Compound  Symmetry  Method  μ_0M_s [T]
Re₂AgO₈  P1̄, triclinic  r2SCAN+rVV10  0.065
PuBaNaCl₆  P3̄1c, trigonal  r2SCAN+rVV10  0.21